crystal & case & method & remark & d(O_ads–Rh_surf), shortest [Å] & length of the longest O-O bond within the adsorbed species [Å] \\
\hline
CH$_{2}$CHCH$_{2}$-precovered Rh(211) (2.8 CH$_{2}$CHCH$_{2}$ per nm²) with adsorbed O$_{3}$ & 1.07 nm² cell & rev-vdW-DF2 & an adsorbed state may be short-lived; it may split as it lands & 1.99 & 1.43 \\